Cr5S8Sr (Cm) by r²SCAN => ΔE_f -1.2 eV atom⁻¹
V6CoNi (Pm-3) by r²SCAN => ΔE_f -0.2 eV atom⁻¹
HfSe6U2 (C2/m) by r2SCAN+rVV10 => ΔE_f -1.5 eV atom⁻¹
CuOPmS (P4/nmm) by r²SCAN => ΔE_f -2.2 eV atom⁻¹